B3LYP-D4/C-PCM with no outer waters gives the [Co(C$_2$H$_8$N$_2$)$_3$]2+ cation in aqueous media (octahedral, quartet, ligand bound by 6 amine N; ligand, in any protonation state: ethylenediamine) a bond length from Co to the ligand's amine N of 2.192 Å.